Calculated properties

Formula & Space group & Functional & First-shell ⟨d⟩ at the Cd site [Å] \\
\hline
Ca4Cd2SbAsBi2 & Cm & DFT-r2SCAN & 3.104 \\